Calculated properties

| compound | symmetry | case | theory | remark | result |
|---|---|---|---|---|---|
| Hf3InO | #63 | +3% biaxial strain parallel to (001) | r²SCAN | doubtful | ΔE vs. the undeformed cell 22.26 meV/atom |
| BaCaGeS4 | P21/m | -1% uniaxial strain along [100] | PET-OMat-S (machine-learned potential) | - | ΔE vs. the undeformed cell 0.392 meV/atom; longitudinal stress in uniaxial tension (+) or compression (−) -0.475 GPa |
| ordered Ba2CaSn0.5Ge0.5Te4 | #12 | applied [001]–[010] shear of +3% | r²SCAN | - | ΔE vs. the undeformed cell 4.003 meV/atom; τ 1.144 GPa |
| SrMoO3 | #74 | +1.5% uniaxial deformation along [001], cell otherwise fixed | r²SCAN | - | ΔE vs. the undeformed cell 2.438 meV/atom; longitudinal stress in uniaxial tension (+) or compression (−) 4.434 GPa |
| Pd3Co | #194 | -0.75% biaxial strain parallel to (0001) | MEAM (force field) | - | ΔE vs. the undeformed cell 2.340 meV/atom; mean biaxial stress (tension positive) -3.766 GPa |
| ordered K0.5Rb0.5SeO4F | #1 | -2% biaxial strain parallel to (010) | r²SCAN | - | ΔE vs. the undeformed cell 2.422 meV/atom; mean biaxial stress (tension positive) -0.926 GPa |
| ScInS2 | #194 | (10-10) biaxial strain, ε∥ = +1%, ε⊥ = 0 | PET-OMAD-S (machine-learned potential) | - | ΔE vs. the undeformed cell 1.722 meV/atom; mean biaxial stress (tension positive) 1.265 GPa |
| TaMoS2Se2 | - | 2D form, uniaxially strained by +1% along a shortest lattice vector | MACE-MPA-0 (machine-learned potential) | - | ΔE vs. the undeformed cell 0.799 meV/atom; 2D uniaxial stress σ (positive in tension) 0.789 N/m |
| Mg2HfGeO6 | #146 | +3.6% uniaxial deformation along [0001], cell otherwise fixed | PET-MAD-S 1.6+D3(BJ) (machine-learned potential) | - | ΔE vs. the undeformed cell 10.63 meV/atom; longitudinal stress in uniaxial tension (+) or compression (−) 8.743 GPa |
| CrBi4Te7 | #12 | +1.6% biaxial strain parallel to (010) | CHGNet 0.3.0 (machine-learned potential) | - | ΔE vs. the undeformed cell 1.039 meV/atom; mean biaxial stress (tension positive) 0.315 GPa |
| paramontroseite VO2 | - | ε_[001] = -2%, uniaxial | PET-OMat-S (machine-learned potential) | doubtful: it relaxed to a cell whose proportions differ from the given one's by over 8% | ΔE vs. the undeformed cell 1.164 meV/atom; longitudinal stress in uniaxial tension (+) or compression (−) -1.640 GPa |
| SrPd4O8 | #166 | -3% biaxial strain parallel to (0001) | GGA-PBEsol | - | ΔE vs. the undeformed cell 17.12 meV/atom; mean biaxial stress (tension positive) -6.267 GPa |
| Nb4Mo2Co7 | #160 | +2.4% biaxial strain parallel to (0001) | MACE-MPA-0 (machine-learned potential) | - | ΔE vs. the undeformed cell 15.35 meV/atom; mean biaxial stress (tension positive) 7.311 GPa |
| C5FeO5 | #15 | +1.2% biaxial strain parallel to (100) | rVV10 | - | ΔE vs. the undeformed cell 0.270 meV/atom; mean biaxial stress (tension positive) 0.223 GPa |
| 4H-Ag | P63/mmc | -3% uniaxial strain along [0001], other dimensions held | revTPSS | doubtful: the k-mesh, or the interpolation on it, may be too coarse | ΔE vs. the undeformed cell 10.79 meV/atom; longitudinal stress in uniaxial tension (+) or compression (−) -6.819 GPa |
| L10 PtMn | - | ε_[100] = +2.25%, uniaxial | HISS | - | ΔE vs. the undeformed cell 3.963 meV/atom; longitudinal stress in uniaxial tension (+) or compression (−) 3.433 GPa |
| Ti3MoC3N | #160 | -2.25% biaxial strain parallel to (10-10) | r²SCAN | doubtful | ΔE vs. the undeformed cell 20.99 meV/atom |
| Y7Ni2TeSe | #44 | ε_[001] = +0.5%, uniaxial | r²SCAN | - | ΔE vs. the undeformed cell 0.151 meV/atom; longitudinal stress in uniaxial tension (+) or compression (−) 0.339 GPa |
| ordered SnTaTe0.25Se0.75 | #107 | +2% biaxial strain parallel to (001) | rVV10 | doubtful | ΔE vs. the undeformed cell 8.690 meV/atom |
| ordered In0.75Ga0.25P0.75Sb0.25 | #8 | ε_[010] = -3%, uniaxial | r²SCAN | - | ΔE vs. the undeformed cell 6.994 meV/atom; longitudinal stress in uniaxial tension (+) or compression (−) -2.837 GPa |
| Li2EuGeS4 | #121 | (100) biaxial strain, ε∥ = +1.5%, ε⊥ = 0 | PET-OMat-S (machine-learned potential) | - | ΔE vs. the undeformed cell 2.753 meV/atom; mean biaxial stress (tension positive) 1.357 GPa |
| NaBaLaBr6 | #143 | +1% biaxial strain parallel to (0001) | GGA-PBEsol | - | ΔE vs. the undeformed cell 0.661 meV/atom; mean biaxial stress (tension positive) 0.375 GPa |
| Y2Mo2O7 | #227 | ε_[001] = -0.8%, uniaxial | SevenNet-l3i5 (machine-learned potential) | - | ΔE vs. the undeformed cell 0.458 meV/atom; longitudinal stress in uniaxial tension (+) or compression (−) -1.416 GPa |
| RuO2 | #136 | applied [110]–[001] shear of +4.5% | PET-OMAD-S (machine-learned potential) | - | ΔE vs. the undeformed cell 6.651 meV/atom; τ 4.636 GPa |